Simulation summary

Within ωB97M-V//r2SCAN+rVV10, the reaction In(CH3)2* → InCH3* + CH3* (decomposition of an adsorbed fragment; the group's CH3 moves to a surface Ga atom that is three or more bonds from its site, and its In atom bonds to a surface As atom that is two bonds from its site) at two bonded surface atoms (Ga-CH3 and As-In(CH3)2) on otherwise clean GaAs(110) (1.35 nm² cell) (remark: not checked against measurements; the surface rearranged as it relaxed) is found to have a reaction energy into the product at the optimal site identified of 0.13 eV.

the reaction Rh(EtCp)(chd)* → Rh(chd)* + (EtCp)* on Rh(100) (chd: 1,3-cyclohexadiene) was studied in optB88-vdW//rev-vdW-DF2 (remark: this method puts whole depositions too far uphill), where its reaction energy relative to isolated adsorbed species, without coadsorbate interactions equals -2.83 eV.

the reaction TaH2Cp2* → TaHCp2* + H* on N-terminated ε-TaN(10-11) was studied in r2SCAN+rVV10//rev-vdW-DF2 (remark: this method puts whole depositions too far uphill; an adsorbate's ring lies on the surface, and has nearly left its metal), where its reaction energy relative to isolated adsorbed species, without coadsorbate interactions equals -0.67 eV.

Within r2SCAN+rVV10//rev-vdW-DF2, the reaction HCHO* → CH2* + O* on Ru(0001) precovered with 0.6 p-cymene per nm² (1.59 nm² cell, cymene: p-cymene) (remark: not checked against measurements) is found to have a reaction energy relative to isolated adsorbed species, without coadsorbate interactions of -1.28 eV.